According to PBEsol on HSE06 geometries, the (Sc$_{Zr}$–N$_{O}$) defect complex in m-O$_{2}$Zr (charge -1, spin 1/2, on the O site with 4 Zr at a mean 2.21 Å, about C1 symmetry, nucleus: Zr with 6 O at 2.09 to 2.25 Å and 1 N at 2.21 Å, 2.21 Å from the atom with the most spin) (remark: this charge is never the stable one; the isotropic part lacks core polarization) has a ⁹¹Zr anisotropic hyperfine coupling constant b (A∥ = a + 2b) of 0.50 MHz.
At the PBEsol on HSE06 geometries level, Rh on Hf's site in HfZrO4 in Pc (polar orthorhombic phase, Hf and Zr in alternate (001) planes, charge 0, spin 1/2, about C1 symmetry, nucleus: Zr with 7 O at 2.06 to 2.29 Å, 3.62 Å from the atom with the most spin) (remark: hardly checked against measurements for such a metal; the isotropic part lacks core polarization) shows a ⁹¹Zr anisotropic hyperfine coupling constant b (A∥ = a + 2b) of -2.85 MHz.